crystal  case  functional  remark  result
dissociation step *MoO(CH₂CHCHCH₂) → *MoO + *CH₂CHCHCH₂ on the (110) facet of Mo  -  optB88-vdW//rev-vdW-DF2  the same calculation in rev-vdW-DF2 missed its lab check; close to its periodic image, so may depend on the cell's size  energy barrier for the surface reaction from the adsorbed initial state 0.94 eV
PH* dissociation into H* and P* on the Si-terminated (101̄1) surface of hexagonal MoSi₂  -  optB88-vdW//rev-vdW-DF2  the same calculation in rev-vdW-DF2 missed its lab check; the top lies below the separated reactants or products  energy barrier for the surface reaction from the adsorbed initial state -0.02 eV
reaction Hf(N(CH3)2)2(NH2)* → Hf(N(CH3)2)2(NH)* + H* on Hf/N-terminated HfN(100)  -  rev-vdW-DF2  this method missed its lab check; the program warned about an electronic state; the barrier may be too low, as DFT didn't follow the whole path  energy barrier for the surface reaction from the adsorbed initial state 0.77 eV
dissociation step *CCHCHCHC → *CHCHC + *CHC on the (101̄1) facet of Ru  -  optB88-vdW//rev-vdW-DF2  the same calculation in rev-vdW-DF2 missed its lab check  energy barrier for the surface reaction from the adsorbed initial state 1.15 eV
dissociation of adsorbed SiCl₃I into adsorbed SiCl₃ and an adsorbed I atom on Si-terminated IrSi(011) (axes b < a < c)  -  rev-vdW-DF2  this method missed its lab check  energy barrier for the surface reaction from the adsorbed initial state 0.29 eV; transition-state level on the energy profile, with the gas-phase reactant as zero -0.34 eV
loss of the CH₃NC(CH₃)NCH₂ ligand from Ir(CH₃NC(CH₃)NCH₂)* to the Ir(111) surface, leaving Ir*  -  r2SCAN+rVV10//rev-vdW-DF2  the same calculation in rev-vdW-DF2 missed its lab check  energy barrier for the surface reaction from the adsorbed initial state 0.90 eV
the reaction IrH(PF3)* → Ir(PF3)* + H* on Al/Ir-terminated IrAl(110)  -  rev-vdW-DF2  this method missed its lab check  energy barrier for the surface reaction from the adsorbed initial state 0.42 eV
decomposition step of surface-bound cyclic C(CHCH₃)CHCHCHCH to cyclic C(CHCH₂)CHCHCHCH plus adsorbed H on Rh(211)  -  optB88-vdW//rev-vdW-DF2  the same calculation in rev-vdW-DF2 missed its lab check  energy barrier for the surface reaction from the adsorbed initial state 0.47 eV; transition-state level on the energy profile, with the gas-phase reactant as zero -3.09 eV
dissociation of adsorbed SiH₃N(C(CH₃)(NCH(CH₃)₂))(CH(CH₃)₂) into adsorbed iPr-amd and adsorbed SiH₃ on Ni/Si-terminated NiSi(111)  iPr-amd: N,N'-diisopropylacetamidinate  rev-vdW-DF2  this method missed its lab check  energy barrier for the surface reaction from the adsorbed initial state 0.75 eV; transition-state level on the energy profile, with the gas-phase reactant as zero -0.61 eV
surface reaction CH₃N(C)CH₂_ads → CH₃N(C)CH_ads + H_ads on single-crystal Co(0001)  -  optB88-vdW//rev-vdW-DF2  the same calculation in rev-vdW-DF2 missed its lab check  energy barrier for the surface reaction from the adsorbed initial state 0.61 eV
dissociation step *W(CH₃)Cl₄ → *WCl₄ + *CH₃ on the (110) facet of W  -  r2SCAN+rVV10//rev-vdW-DF2  the same calculation in rev-vdW-DF2 missed its lab check  energy barrier for the surface reaction from the adsorbed initial state 0.37 eV
reaction SiH₂Cl(a) → SiHCl(a) + H(a) on RhSi(011) in the MnP structure with Si termination (axes b < a < c)  -  RPBE//rev-vdW-DF2  -  energy barrier for the surface reaction from the adsorbed initial state 0.37 eV